Simulation summary

| Compound | System | Theory | Remark | Result |
|---|---|---|---|---|
| bare (0001)-oriented ruthenium surface | surface Ru atom (bonded to H and 9 Ru, and to Si of the adsorbate; 0.1 Å above the adsorbate-free surface's top heavy atom; one of 2 alike) beside reacted SiH2(NHtBu)2 (split into C8H21N2Si (on Ru) and H (on Ru)), adsorbed at a surface density of 0.63 × 10¹⁴ per cm² | r²SCAN on r²SCAN+rVV10 geometries | other products may be lower | Q_Bader of Ru (ground state) -0.25 e; Bader atomic charge q(Ru) in the core-hole final state, hole charge counted -0.52 e; highest minus lowest initial-state Ru 3d5/2 core-level shift (CLS) among like atoms 0.11 eV |
| bare RuAl(110) | surface Ru atom (bonded to 6 Al and 4 Ru, and to Cl of the adsorbate; 0.1 Å above the adsorbate-free surface's top heavy atom; one of 5 alike) beside reacted TiCl4 (split into Cl3Ti (on Al and Ru) and Cl (on Al and Ru)), coverage 1.00 per nm² | r²SCAN on r²SCAN+rVV10 geometries | other products may be lower | Q_Bader of Ru (ground state) -1.44 e; Bader atomic charge q(Ru) in the core-hole final state, hole charge counted -1.33 e; highest minus lowest initial-state Ru 3d5/2 core-level shift (CLS) among like atoms 0.14 eV |
| free-standing monolayer 1H-MoS2 at 4% biaxial tension with two S vacancies, one in each face and as close as possible, plus one adsorbed Ru atom | where the adatom comes to rest | r²SCAN+rVV10 | - | net Bader charge of Ru -0.37 e; m_Hirshfeld(Ru) 1.07 Bohr magnetons; total magnetisation 0 Bohr magnetons; shortest ruthenium–molybdenum distance 2.42 angstrom |